Computed values

crystal  symmetry  method  lattice parameter a [Å]  lattice parameter c [Å]
Cs2SbOF5  I4mm  r2SCAN meta-GGA  6.331  9.800